DFT results

When H on S's site in free-standing monolayer 1T-HfS2 is calculated with HSE (remark: depends on the cell's size; a lower bound, as the guest's own compounds aren't counted; not checked against measurements), the neutral-state formation energy, Hf-rich, relative to H2 gas for H is 0.21 eV and the neutral-state formation energy, S-rich, relative to H2 gas for H is 2.87 eV.
We ran rev-vdW-DF2//r2SCAN+rVV10 on initially bare Pt(111), after adsorbing 3.7 O per nm² (0.80 nm² cell) (remark: r2SCAN+rVV10 missed its lab check on level shifts; r2SCAN+rVV10's magnetism here may be an artefact) and found that its work function is 6.04 eV and its work function change upon surface modification is 0.11 eV.
When substitutional indium on the titanium site in tetragonal perovskite BaTiO3 (with the pure elements as reservoirs) is calculated with HSE (remark: the perfect host is probably unstable at 0 K; a hybrid suits this metal reservoir poorly; not checked against measurements), the midgap formation energy is 5.67 eV, the stable charge state q at midgap E_F is -1 e and the charge-state -1 formation energy (E_F at the VB maximum) is 7.35 eV.
We ran r2SCAN+rVV10//rev-vdW-DF2 on the reaction Mo(NH)F3* → Mo(HF)NF2* on Mo/N-terminated β-Mo2N(001) (remark: the same calculation in rev-vdW-DF2 missed its lab check) and found that its activation barrier relative to the adsorbed reactant is 2.26 eV.
When a complex of substitutional carbon on the arsenic site and an arsenic vacancy defect in Al1 As1 (in its lowest form at each charge) is calculated with r²SCAN (remark: the pair may not be bound; not checked against measurements), the relaxation volume for q = -2, E_F at the VBM is -49.0 Å³, the relaxation volume ΔV_rel of the -2 charge state, Fermi energy at the conduction band edge is -42.7 Å³, the lower bound over defect orientations of the formation energy change per unit tensile biaxial strain in the (001) plane, charge -2, Fermi level at VBM is 143 meV/%, the maximum dE_f/dε over defect orientations for biaxial tensile strain in the (001) plane, q = -2, E_F at the VBM is 422 meV/%, the dE_f/dε for uniaxial stress ∥ [110] (ε > 0 in tension, q = -2, E_F = E_VBM, min. over orientations) is 63 meV/% and the maximum strain derivative of the defect formation energy over orientations, uniaxial tension along [110], charge state -2, Fermi level at the VBM is 212 meV/%.
We ran r²SCAN on tetragonal Lu1 Ni4 P2 (P42/mnm, #136) (r2SCAN structure) and found that its Sharvin conductance per unit area through the (001) plane is 0.530 ×10¹⁵ S/m², its Sharvin conductance per unit area through the (100) plane is 0.400 ×10¹⁵ S/m², its Sharvin conductance per unit area through the (110) plane is 0.421 ×10¹⁵ S/m², its Sharvin conductance per unit area through the (101) plane is 0.512 ×10¹⁵ S/m² and its Sharvin conductance per unit area through the (111) plane is 0.496 ×10¹⁵ S/m².
We ran transition-state theory on optB88-vdW//r2SCAN+rVV10 on the reaction C5H7O2* + NH3 → Hacac + NH2* at a full inhibitor layer of acetylacetone (enol) (bound by Hacac → C5H7O2* + ½ H2; 2.7 per nm²) on bare Cu(111) (1.48 nm² cell, gas at 10 Pa) (remark: r2SCAN+rVV10 missed its lab check on layers' densities and losses; other bonds change too) and found that its log10 k_r (reverse reaction, k_r in s⁻¹) at 250 °C is 11.8, its Arrhenius activation energy for desorption of the gaseous product at 250 °C is 0.56 eV, its lg(k_des/s⁻¹) for gaseous product desorption, T = 250 °C is 11.6 and its log10 of the reaction probability per surface collision at 250 °C is -7.0.
When the gas-phase oxidative addition Ir(Me-amd)(CO) + NH3 → IrH(Me-amd)(NH2)(CO) (Me-amd: N,N'-dimethylacetamidinate) is calculated with ωB97X-D3(BJ), the entropy of reaction at 298 K and 1 bar is -163.8 J/(mol K) and the zero-point vibrational energy contribution to the heat of reaction is 4.0 kJ/mol.
When H2 adsorbed on amorphous Ta2O5 surface with 4.7 OH groups per nm² after bis(ethylcyclopentadienyl)ruthenium reacts with O-H* to form O-Ru(EtCp)* and release ethylcyclopentadiene (1.27 nm² cell) is calculated with transition-state theory on r2SCAN+rVV10 (remark: not checked against measurements; one patch of a glass that a learned potential made; the adsorbed molecule has a nearly broken bond; the slab has a lower form), the E_a(molecular desorption, 250 °C) in the Arrhenius rate law is 0.42 eV, the log10 of the pre-exponential for desorption of the adsorbed molecule without reaction, in s⁻¹, at 250 °C is 15.6, the log10 of the rate coefficient for molecular desorption in s⁻¹ at 150 °C is 10.5, the log10 of the rate coefficient for molecular desorption in s⁻¹ at 250 °C is 11.5, the log10 of the rate coefficient for molecular desorption in s⁻¹ at 350 °C is 12.1 and the log10 of the rate coefficient for molecular desorption in s⁻¹ at 450 °C is 12.6.
When the gas-phase dissociative ionization e⁻ + SnHEt → SnH + C2H5⁺ + 2 e⁻ is calculated with CCSD(T)//ωB97X-D3(BJ) (remark: not checked against measurements), the thermodynamic threshold energy at 0 K is 10.22 eV.
We ran r²SCAN on Mg-doped polar orthorhombic HfO2 (Pca2₁) with Mg on 3.12% of cation sites and charge-compensating vacancies on 1.56% of O sites ((001) film at 0% biaxial strain, one quasi-random Hf31MgO63 cell, single domain, axis 1 the long one and 3 along the polarization as counted from fluorite) (remark: not checked against measurements) and found that its elastic constant C11 is 369 GPa, its elastic constant C22 is 401 GPa, its elastic constant C33 is 404 GPa, its elastic constant C23 is 130 GPa, its elastic constant C13 is 107 GPa and its elastic constant C12 is 139 GPa.
We ran rev-vdW-DF2 on Al(hfac)Cl adsorbed on Al-terminated θ-CuAl2(001) (hfac: hexafluoroacetylacetonate) and found that its work-function difference between the surface with and without the adsorbate, one adsorbate per 1.83 nm² is 0.61 eV and its highest harmonic wavenumber of the adsorbate is 3092 cm⁻¹.
When a suspended 6-cation-layer-thick TiO2 membrane cut parallel to the (001) plane of anatase (I41/amd) (2×2 cell, with 3 × (O replaced by 2 F) on each face per 57 Å² cell) is calculated with LDA on r2SCAN+rVV10 geometries (remark: not checked against measurements), the γ_surf (mean of both faces, relative to the crystal and free HF and H2O at 0 K) is -0.39 J/m^2, the ΔE_rxn per O exchanged for 2 F (clean-slab reference, HF consumed, H2O formed, negative if favored) is -2.032 eV and the vacuum-level difference ΔE_vac between the two sides (absolute value) is 0.00 eV.
When the reaction Si-O + H2O → Si-OH + H-O of one molecule with one Si-O bond in La2Si2O7 in non-crystalline form (mean over 3 typical bonds) is calculated with r2SCAN+rVV10 (remark: barely checked against measurements; a learned potential made the glass; probably about 0.2 eV too low, to judge by coupled cluster on molecules; the search is unsure in glasses with a metal; at some sites the attacked bond doesn't fully break; a higher saddle may lie on the way; at some sites a higher saddle may lie on the way), the TS energy (relative to the isolated molecule and bare glass) is 1.03 eV.
We ran RPBE//rev-vdW-DF2 on the reaction OH* → H* + O* on Al-terminated RuAl(100) precovered with 20.5 O per nm² (1.07 nm² cell) (remark: the layer has a lower arrangement that the search missed; the barrier may be too high, as the path starts above the reactants' lowest state; the saddle has no imaginary mode on a rigid slab; the surface itself rearranges; may include a further rebuilding of the surface) and found that its ΔΔE_TS (covered − clean, each vs. gas phase) is 0.97 eV.
When potassium interstitial migration in Si (path: the lowest for long-range travel, charge +1) is calculated with GGA-PBEsol (remark: the same calculation in r2SCAN missed its lab check), the minimum eigenvalue of ΔP_ij = P_ij(saddle) − ⟨P_ij(ground state)⟩, averaged over orientations, P being the elastic dipole tensor (positive for expansion) is -12.0 eV, the second-largest eigenvalue of the migration dipole tensor P_sad − ⟨P_gs⟩, ground state averaged over its orientations, positive sign for dilation is 7.2 eV and the maximum eigenvalue of the elastic dipole difference P_saddle − ⟨P_gs⟩, with ⟨ ⟩ the average over orientations (positive = expansive) is 7.2 eV.
We ran rev-vdW-DF2//r2SCAN+rVV10 on the etch step *Ti + *OH + HF(g) → *Ti-F + H2O(g) (HF turning OH into H2O) on TiN(111), with a full layer of O in the places of the next N, and H on one O in three (0.93 nm² cell) (remark: not checked against measurements) and found that its E_a from the adsorbed state is 1.91 eV, its transition-state energy relative to the separated reactants is 1.29 eV and its E_a,rev (from an intermediate) is 1.97 eV.
When the gas-phase dissociation TiCl3(OPh) → TiCl3 + OPh is calculated with ωB97M-V//ωB97X-D3(BJ) (remark: not checked against measurements), the bond dissociation energy (BDE) at 0 K is 3.04 eV.
We ran LC-ωPBE-D3(BJ)/SMD//B3LYP-D4 on the reaction of HBr with Al(OH)2(H2O)–NHAl(OH)2(H2O) (model compound for AlN) that cleaves the Al–N linkage in aqueous solution (3 further explicit waters, etchant at 1 mol/L, its parts already together, direct path with no adduct) (remark: this method missed its lab check; the change with temperature is unreliable; the metal has fewer neighbors than in many solids, so may react far more easily than its film; the metal may hold too few waters; ωB97M-V's barriers on metals are below measured ones; forms with a further bridge, which can be much lower, were left out) and found that its log10 of the Eyring rate constant per bond (s⁻¹) at 80 °C and 1 M preassociated etchant is 2.9.
We ran r2SCAN-D4//ωB97X-D3(BJ) on the reaction CH2FCN(g) + e⁻ → CH2F⁺(g) + CN(g) + 2e⁻ (parent molecule: fluoroacetonitrile) and found that its thermodynamic threshold energy at 0 K is 14.02 eV.
We ran r2SCAN+rVV10 on a Pt adatom on Ta(110) (remark: this method missed its lab check on metal adatoms) and found that its E_ads (vs. isolated atom, negative = bound) is -7.601 eV.
When a nitrogen vacancy defect in beta-Si3N4 (P63/m, #176) (charge +2, spin 1/2, on the N site with 3 Si at a mean 1.73 Å, about Cs symmetry, nucleus: N with 3 Si at 1.68 to 1.76 Å, 3.79 Å from the atom with the most spin, mean of 2 alike) is calculated with DD-PBE0 on HSE06 geometries (remark: this charge is never the stable one), the isotropic ¹⁴N hfcc is 4.04 MHz, the b(¹⁴N) in A∥ = a + 2b is 1.14 MHz, the ¹⁴N nuclear quadrupole coupling constant is -2.19 MHz and the net unpaired spin inside the atomic Voronoi polyhedron is 0.021 electrons.
When an O atom (bonded to 1 In, 1 Ga and 1 Zn; 3.23 Å from the defect) at interstitial H (charge -1; as H on metal; nearest metals In at 1.8 Å, Zn at 1.9 Å, Zn at 2.1 Å, Zn at 2.3 Å and In at 3.2 Å) in a-InGaZnO4 (cooling rate 3 K/ps) is calculated with r²SCAN (remark: not checked against measurements; a learned potential made the glass; usually not the lowest form at this charge; includes a lasting rearrangement of the glass; without the cell's charged background, about 0.2 eV higher per unit of positive charge; with the core hole its sign may differ), the O 1s binding energy shift in the initial-state approximation, relative to the O mean in the pristine film is -0.51 eV and the O 1s binding energy shift without final-state effects, relative to the same atom in the absence of the defect is 0.02 eV.
We ran DD-RSH-CAM on substitutional carbon on the hafnium site in orthorhombic Hf1 O2 (Pca21, #29) (remark: a charge may not be stable) and found that its emission bandwidth at 300 K for electron capture by a center of charge +1 is 0.77 eV.